Cu2Cd Laves phase (space group P63/mmc)
functional: r²SCAN
magnetization M: 0.00 μ_B/atom

Li5AuAs2 (space group P63/mmc)
functional: r²SCAN
magnetization M: 0.00 μ_B/atom

BaCu8As4 (space group I4/m)
functional: GGA-PBE
ΔEf: -0.22 eV/atom

Sr2VWO6 (space group I4/m)
functional: r²SCAN
magnetization M: 0.00 μ_B/atom

CsFe2As2 (space group I4/mmm)
functional: r2SCAN+rVV10
magnetization M: 0.00 μ_B/atom

KCu2AuF8 (space group C2/m), bands: r2scan
functional: r²SCAN
bandwidth of the frontier d states: 1.43 eV
largest hopping integral in the frontier d bands: 0.193 eV
dimensionality of the strong-hopping network: 2
spread in frontier d-orbital energies εd: 0.00 eV

MnFe5Zr2F25 (space group Pmm2)
functional: r²SCAN
highest magnetic moment on any atom: 3.96 μ_B
magnetization: 0.00 T
absolute spin polarisation at the Fermi level: 2 %
energetic preference for ferromagnetism over the lowest-lying alternative ordering: -109 meV per magnetic atom

α-zirconium nitride bromide
functional: r²SCAN
magnetization M: 0.00 μ_B/atom